Computed values

Q: What does strained cells' levels (r²SCAN, without spin-orbit coupling) give for Ge2AsP3 (Pnma) (temperature: 300, bands: hse06, carriers: holes, doping: 19)?
A: The hole deformation potential Ξ_h is 2.5 eV.

Q: What does strained cells' levels (r²SCAN, without spin-orbit coupling) give for YP5 (P21/m) (temperature: 300, bands: hse06, carriers: holes, doping: 19)?
A: The hole deformation potential Ξ_h is 1.0 eV.